Calculated properties

With PET-OMat-S+D3(BJ) (machine-learned potential), we obtain for Sn substituting for In in InGa3As4 in Amm2 (1 in 4) a substitution energy of 0.37 eV.
Calculations on Ga incorporated on the Ge sublattice (Ga_{Ge}) in scheelite hafnium germanate (1 in 4) with PBEsol yield a substitution energy of 1.63 eV.
With PBEsol, we obtain for Cu incorporated on the Ru sublattice (Cu_{Ru}) in marcasite-type ruthenium diantimonide (1 in 8) (remark: doubtful: it includes the strain energy of another functional's geometry) a substitution energy of 1.18 eV.
Calculations on Si incorporated on the As sublattice (Si_{As}) (site 5 of 5) in Ga₄Ba₇As₉ in Pmmn (1 in 18) with PET-OMAD-S (machine-learned potential) yield a substitution energy of 1.76 eV.
With optB88-vdW, we obtain for Ru substituting for Pd in Pd in Fm-3m (1 in 27) (remark: doubtful: it includes the strain energy of another functional's geometry) a substitution energy of 0.66 eV.
Calculations on O incorporated on the N sublattice (O_{N}) in calcium nitride chloride in R3̄m (1 in 7) with PBEsol yield a substitution energy of -2.60 eV.
With SevenNet-0+D3(BJ) (machine-learned potential), we obtain for P substituting for Te (site 2 of 3) in BiTe in P-3m1 (1 in 18) a substitution energy of 0.93 eV.
With PBEsol, we obtain for Zn substituting for B in calcite-type AlBO3 in R-3c (1 in 8) a substitution energy of 6.31 eV.
Calculations on a substitutional Cd impurity (Cd_{Al}) in aluminium (1 in 27) with PBE (remark: doubtful) yield a substitution energy of 0.54 eV.
Calculations on C incorporated on the N sublattice (C_{N}) (site 2 of 2) in beta-trigermanium tetranitride (1 in 16) with PBE+D3(BJ) (remark: doubtful: it includes the strain energy of another functional's geometry) yield a substitution energy of 2.53 eV.
Calculations on Ag incorporated on the Rh sublattice (Ag_{Rh}) in Co₃RhSi₄ in R3 (under +1.6% of biaxial strain in the (0001) plane ({111} on the underlying cubic axes), 1 in 4) with PBE yield a substitution energy of 3.17 eV.
With PBEsol, we obtain for Nb incorporated on the Mo sublattice (Nb_{Mo}) in Mo₂WC₃ in P6̄m2 (1 in 8) a substitution energy of -0.05 eV.
Calculations on Bi substituting for Pb in rock-salt PbTe in Fm-3m (1 in 16) with PBE (remark: doubtful: it includes the strain energy of another functional's geometry) yield a substitution energy of 0.76 eV.
With PET-OMat-S (machine-learned potential), we obtain for In substituting for Si (site 2 of 2) in NiSi3P4 in I-42m (1 in 12) a substitution energy of 0.50 eV.
Calculations on Zn incorporated on the In sublattice (Zn_{In}) in GaInSSe in R3m (1 in 7) with LDA (remark: doubtful: it includes the strain energy of another functional's geometry) yield a substitution energy of 0.44 eV.
With PET-OMat-S (machine-learned potential), we obtain for Si incorporated on the P sublattice (Si_{P}) in B₃N₂P in P3m1 (1 in 4) a substitution energy of 1.24 eV.
With PBEsol, we obtain for Sb incorporated on the Cd sublattice (Sb_{Cd}) (site 1 of 2) in ZnCd₂MgO₄ in P3m1 (1 in 8) (remark: doubtful) a substitution energy of 0.46 eV.
Calculations on In incorporated on the Si sublattice (In_{Si}) (site 1 of 2) in hR6-calcium disilicide (1 in 16) with WC (remark: doubtful: it includes the strain energy of another functional's geometry) yield a substitution energy of 0.76 eV.
Calculations on Si incorporated on the N sublattice (Si_{N}) (next to 4 Ga) in AlGa₂N₂As in P3m1 (1 in 8) with MACE-MPA-0 (machine-learned potential) yield a substitution energy of 2.17 eV.
With PBEsol, we obtain for O incorporated on the N sublattice (O_{N}) in WC-type niobium(III) nitride (1 in 18) a substitution energy of -0.98 eV.
Calculations on Si incorporated on the In sublattice (Si_{In}) (site 1 of 2) in GaIn₂Sb₃ in P3m1 (1 in 8) with PBEsol yield a substitution energy of 1.05 eV.
Calculations on Gd incorporated on the La sublattice (Gd_{La}) in MnLaSi₂ in Cmcm (under -1% of biaxial strain in the (010) plane, 1 in 8) with PBEsol yield a substitution energy of -0.17 eV.
Calculations on Ti incorporated on the Y sublattice (Ti_{Y}) in ScYF₆ in Fm3̄m (1 in 4) with revPBE (remark: doubtful: it includes the strain energy of another functional's geometry) yield a substitution energy of 3.80 eV.
With SevenNet-l3i5 (machine-learned potential), we obtain for As incorporated on the Te sublattice (As_{Te}) (site 1 of 4) in HgCd₃Te₄ in R3m (1 in 16) a substitution energy of 0.94 eV.
Calculations on vanadium incorporated on the Ti sublattice in titanium(III) nitride (1 in 16) with PBEsol yield a substitution energy of 1.49 eV.
With r2SCAN, we obtain for Sb incorporated on the Si sublattice (Sb_{Si}) (6-fold site) in ReNbSi in P31m (1 in 9) a substitution energy of 2.87 eV.
With PBE+D3(BJ), we obtain for Bi incorporated on the Se sublattice (Bi_{Se}) in 1T-hafnium(IV) selenide in P3̄m1 (1 in 18) (remark: doubtful) a substitution energy of 2.61 eV.
With r2SCAN+rVV10, we obtain for As incorporated on the S sublattice (As_{S}) (site 5 of 5) in Sn₃S₅Se in P3m1 (1 in 20) (remark: doubtful: it includes the strain energy of another functional's geometry) a substitution energy of 2.26 eV.
With MACE-MPA-0+D3(BJ) (machine-learned potential), we obtain for O incorporated on the P sublattice (O_{P}) (site 1 of 2) in In₃P₂Sb in P3m1 (1 in 8) a substitution energy of -1.28 eV.
Calculations on Ni incorporated on the Co sublattice (Ni_{Co}) in fluorite-type cobalt disilicide (1 in 8) with PBEsol yield a substitution energy of 0.06 eV.
With PET-OMat-S (machine-learned potential), we obtain for Ti incorporated on the Zr sublattice (Ti_{Zr}) in WZrC in P3m1 (1 in 9) a substitution energy of -0.17 eV.
Calculations on Ag incorporated on the Ca sublattice (Ag_{Ca}) (4-fold site) in orthorhombic dicalcium stannide (1 in 16) with PBE yield a substitution energy of 0.82 eV.